rhombohedral InPSSi in #160 was studied in HSE06 with spin-orbit coupling where it matters, over all directions, where its electron band mass equals 0.37 m₀.

Within r2SCAN+rVV10, without spin-orbit coupling, over all directions, ScSnS3 in R-3 is found to have an electron band mass of 0.72 m₀.

Within r2SCAN, without spin-orbit coupling, over all directions, orthorhombic InLi2N2O2P in #31 is found to have an electron band mass of 0.40 m₀.

Within HSE06 with spin-orbit coupling where it matters, over all directions, monoclinic In11N12Y in #8 (carriers: electrons) is found to have an electron band mass of 0.12 m₀.

Within HSE06 with spin-orbit coupling where it matters, over all directions, GeSe in P3m1 is found to have an electron band mass of 0.28 m₀.

Within HSE06 with spin-orbit coupling where it matters, over all directions, orthorhombic ordered InTe0.5S2.5 in #62 (carriers: electrons) is found to have an electron band mass of 0.57 m₀.

cubic GePtTe in #198 (carriers: electrons) was studied in HSE06 with spin-orbit coupling where it matters, over all directions, where its electron band mass equals 0.88 m₀.

Within r2SCAN+rVV10, without spin-orbit coupling, over all directions, rhombohedral CdGe2I6 in #148 is found to have an electron band mass of 0.67 m₀.

Within HSE06 with spin-orbit coupling where it matters, over all directions, tetragonal AsCa4Li2O2Sb in #123 (carriers: both) is found to have an electron band mass of 0.24 m₀.

hexagonal Al2As3Ga in #186 was studied in HSE06 with spin-orbit coupling where it matters, over all directions, where its electron band mass equals 0.13 m₀.

orthorhombic La2Pb3S12Sn3 in #26 was studied in HSE06 with spin-orbit coupling where it matters, where its electron band mass equals 0.29 m₀.

Within HSE06 with spin-orbit coupling where it matters, over all directions, monoclinic Cd2CuGaS4 in #8 is found to have an electron band mass of 0.20 m₀.